formula; case; theory; remark; frozen-fragment dissociation energy for loss of neutral HfCl₃ [eV]
chlorine-modified monoclinic HfO₂(-111) (formerly bare, O substituted by 2 Cl, 5.3 per nm²); recoil ejection of HfCl3 from the surface, HfCl₃ launched as a whole along the outward normal, its Hf having 3 bonds to surface Cl and lying 1.59 Å below the outermost atom, 1.31 nm² surface cell, T = 0 K; RPBE on r2SCAN geometries; not checked against measurements; 5.26